Computed values

## CdZnGe (space group Cmcm)
AM05 results
remark: doubtful: the cell's symmetry or starting geometry may have kept it from a lower structure
lowest optical phonon at the zone centre (negative if imaginary): -80.68 cm⁻¹

## orthorhombic Re2FeSn3 (space group No. 65)
DFT (LDA) results
energy of formation: 0.22 eV/atom

## MgCu4Sn (space group F-43m), +2% biaxial strain in the (001) plane
DFT-r2SCAN results
lowest optical phonon at the zone centre (negative if imaginary): 72.77 cm⁻¹

## Sr3CaS4 (space group P4/mmm)
PBEsol on HSE06 bands + SOC results
electron mobility at 300 K (mean over directions): 51.31 cm²/(V s)
electron mobility at 300 K (in the basal plane): 52.79 cm²/(V s)
electron mobility at 300 K (along c): 48.34 cm²/(V s)

## hexagonal BaHfAu2Ga2 (space group No. 187)
PET-OMat-S (machine-learned potential) results
volume: 23.3 Å³/atom

## tetragonal Pd2NiAl3 (space group No. 123)
DFT-PBEsol results
resistivity times mean free path, ρλ (along c): 9.926 10⁻¹⁶ Ω m²

## tetragonal Cu2GaBTe4 (space group No. 82), under uniaxial strain of +0.5% in the [100] direction
rev-vdW-DF2 results
calculated band gap: 0.50 eV

## VPd2Pt (space group P4/mmm)
HISS results
remark: without LO-TO splitting
top optical phonon: 215 cm-1

## monoclinic NiAl3 (nickel trialuminide) (space group No. 12), under uniaxial strain of -1% in the [100] direction
DFT-r2SCAN results
remark: without LO-TO splitting
top optical phonon: 410 cm-1

## rhombohedral WSSe (space group No. 160), (0001)-plane biaxial strain: +0.5%
rev-vdW-DF2 results
lowest optical phonon at the zone centre (negative if imaginary): 198.9 cm⁻¹

## orthorhombic InGa4As5 (space group No. 44)
DFT-HSE06 results
calculated band gap: 1.02 eV
observed: Ga0.8In0.2As (alloy, F-43m): band gap 1.13 eV (film, 300 K, direct; epitaxial single crystal on (100) GaAs, n = 1e17-1e18 cm-3, electroreflectance)

## LiNbO3-type zinc metatitanate (space group No. 161), under uniaxial strain of -3% in the [0001] direction
DFT-r2SCAN results
lattice constant a: 5.121 Å
lattice constant c: 13.34 Å
density: 5.304 g/cm³
mean distance to the nearest neighbour: 1.891 Å
shortest distance from Ti to its first shell of neighbours: 1.863 Å
longest distance from Ti to its first shell of neighbours: 1.863 Å
observed: unstrained ZnTiO3 (LiNbO3 type, R3c): a = 5.095, c = 13.718 Å; unstrained ZnTiO3 (R-3): density 5.16 g/cm³

## tetragonal Ti5Co (space group No. 123)
PET-OMat-S (machine-learned potential) results
lowest optical phonon at the zone centre (negative if imaginary): 93.43 cm⁻¹

## rhombohedral Hg3Zn2S4Te (space group No. 160)
DFT-r2SCAN results
remark: without LO-TO splitting
top optical phonon: 327 cm-1

## tetragonal LiCo2P2 (space group No. 139), using the MgCo2P2 cell parameters
DFT-r2SCAN results
lowest optical phonon at the zone centre (negative if imaginary): 218.7 cm⁻¹

## monoclinic MgHgTe2 (space group No. 12)
DFT-PBEsol results
shear modulus (Hill average): 10.79 GPa
Young's modulus (Hill average): 27.78 GPa
Poisson's ratio (Hill average): 0.288
longitudinal speed of sound in a polycrystal: 2.285 km/s
transverse speed of sound in a polycrystal: 1.248 km/s
elastic Debye temperature: 135.2 K